Calculated properties

Q: What does HISS give for a neutral lithium antisite on the germanium site (LiGe) in Li2CoGeS4 [Pc] (32-atom supercell)?
A: The calculated largest E_g near the Fermi energy is 0.978 eV, the calculated energy gap between occupied and unoccupied states is 0.970 eV, the total magnetization of the cell is 15 μB and the maximum local spin moment is 2.784 μB.

Q: What does DFT-PBEsol give for the (1 0 0) Ga2AlNP2 surface [I-4m2] (3.6 Å thick)?
A: The VBM depth below vacuum is 5.27 eV.

Q: What does DFT-PBEsol give for a gallium-on-germanium substitution (GaGe) in La5Rh2Ge [Fmmm] (site fraction 1/4)?
A: The DOS near E_F (about ±0.4 eV) is 0.934 states/eV per atom.

Task: estimate the DFT-HSE06 result for the (1 1 0) SrH4N2 surface [I4_1/amd] (9.6 Å thick).
Answer: surface energy 0.30 J/m^2

Q: What does DFT (LDA) give for a ruthenium-on-bismuth substitution (RuBi) in Bi2O2Te [I4/mmm] (site fraction 1/10)?
A: The DOS near E_F (about ±0.4 eV) is 0.220 states/eV per atom, the spin polarization ratio near the Fermi energy is 4.68 %, the total magnetization of the cell is 0.853 μB and the maximum local spin moment is 0.573 μB.

Task: estimate the DFT-PBEsol result for ordered Cs0.5Li0.5Cl [P4/nmm].
Answer: E_f -1.97 eV/atom

Task: estimate the DFT-PBEsol result for a cobalt-on-gallium substitution (CoGa) in hexagonal InGaO3 (site fraction 1/8).
Answer: substitution energy E_sub 3.48 eV

Task: estimate the DFT-r2SCAN result for a chlorine-on-tellurium substitution (ClTe) in CuAlSeTe [Cc] (site fraction 1/8) (remark: doubtful).
Answer: substitution energy E_sub 0.99 eV

Task: estimate the DFT-r2SCAN result for a neutral Te vacancy in a sheet of Zr2Se3Te (36-atom cell).
Answer: z_max − z_min of the atomic positions 3.628 Å, average displacement of first-nearest-neighbor atoms away from the defect site 0.392 Å and maximum atomic displacement in the host lattice 0.403 Å

Q: What does optB88-vdW give for NbMo2Pt [P4_2/mmc]?
A: The DOS near E_F (about ±0.4 eV) is 1.117 states/eV per atom.

Task: estimate the DFT-PBEsol result for MgCd2ZnTe4 [Cm].
Answer: electron effective mass 0.10 m0

Task: estimate the DFT-PBEsol result for In3BiTe [P21/m].
Answer: calculated band gap 0.00 eV

Q: What does DFT-r2SCAN give for the (10-10) NiAs-type AlP surface (9.3 Å thick)?
A: The surface energy is 1.18 J/m^2.

Q: What does DFT-r2SCAN give for the (1 0 0) InGa4As2Sb3 surface [I-4m2] (4.3 Å thick)?
A: The surface energy is 0.45 J/m^2.

Task: estimate the vdW-DF-cx result for a nickel-on-rhodium substitution (NiRh) in MoIr2Rh [Cmcm] (site fraction 1/8).
Answer: DOS near E_F (about ±0.4 eV) 0.742 states/eV per atom

Task: estimate the DFT-PBEsol result for the (1 0 0) SrMgPd2Ga surface [I-4m2] (6.3 Å thick).
Answer: surface energy 1.00 J/m^2